Computed values

formula  symmetry  theory  result
SrCa2ZnO4  Cmcm  HSE06  theoretical Eg 4.63 eV
La4CTe2S  P2/m  r2SCAN+rVV10  occupation n_5d per La atom 2.0; occupation n_4f per La atom 0.2; occupied La 4f band centre relative to EF -2.13 eV; occupation n_2p per C atom 3.2; occupied C 2p band centre relative to EF -1.45 eV; occupation n_5s per Te atom 1.6